First-principles data

At the r2SCAN+rVV10 level, a single Cl atom adsorbed on Pt(111) (remark: the program warned about an electronic state) shows a shortest distance to an Pt atom at the transition state of the lowest-barrier hop of 2.28 Å, an adatom height at the transition state of the easiest hop, relative to the clean surface's outermost atom of 2.29 Å, a QTAIM (Bader) charge at the saddle point of the lowest-barrier hop of -0.36 e and a size of the adatom's Hirshfeld spin moment at the activated state of the easiest hop of 0.00 μ_B.
At the r2SCAN+rVV10 level, an isolated Ru adatom on one Pt layer pseudomorphic with Ir(111) (remark: the added element's arrangement is assumed) shows a shortest distance to an Pt atom at the most stable adsorption site of 2.54 Å, an adatom height at the lowest-energy site, relative to the outermost atom of the clean surface of 1.98 Å, a Bader charge q in the most favorable site of 0.50 e, an absolute Hirshfeld spin moment of the adatom at its most stable site of 2.90 μ_B and an E(hcp) − E(fcc) of 0.046 eV.